{"formula": "initially bare 4H-SiC(11-20) after adsorption of 7.5 HF per nm²", "case": "1.07 nm² surface cell", "xc": "r²SCAN+rVV10", "remark": "from a provisional projection", "mean H-C ICOHP for added H bonded to 1 C [eV]": -8.05, "mean ICOBI per H–C bond, added H with 1 C neighbours": 0.88}